First-principles data

trigonal ZrW2O8 [#164] / DFT (r2SCAN) / modulus of rigidity: 10 GPa / elastic modulus (E): 27 GPa
tetragonal Ba2LaAgTi4O12 [#139], (112) face / DFT (r2SCAN) / surface energy γ: 0.9 J/m^2
orthorhombic Th2As3S [#51], (001) face / r2SCAN+rVV10 / surface energy γ: 0.8 J/m^2
tetragonal HgZnGeTe4 [#82], temperature: 600, bands: hse06, carriers: electrons, doping: 19 / strained cells' stresses (r2SCAN+rVV10) / P-wave modulus (AMSET input): 58 GPa
tetragonal RuAl2 [#139] / DFT (r2SCAN) / atomic volume: 14 Å^3/atom
rhombohedral Ba3TiRuO6 [#167] / DFT (PBEsol) / net spin moment: 0.0 μB per atom
hexagonal MoBO3 [#190] / hybrid DFT (HSE06) / calculated band gap E_g: 3.8 eV
Ba4HfTi3O12 [I4mm] / Meep, on r2SCAN with the gap of HSE06 / metalens zone efficiency at 532 nm: 42 %